| formula | symmetry | method | remark | ΔE_mix vs. C2/m PtPdS4 and C2/m PtPdSe4 [meV/atom] |
|---|---|---|---|---|
| PtPdSe2S2 | C2/m | SevenNet-l3i5 (machine-learned potential) | doubtful: it includes the strain energy of another functional's geometry | -4.355 |